Simulation summary

Within OFR2, monoclinic NaGeH (P2$_1$/m) is found to have a volume of 16.9 Å³ per atom.

AgHg2InSe3S (Cm) was studied in HSE06, where its volume equals 27.9 Å³ per atom.